crystal & space group & functional & calculated band gap E$_g$ [eV] \\
\hline
cubic Rb$_4$U$_3$SnS$_{12}$ & Im-3m, No. 229 & HSE06 & 1.05 \\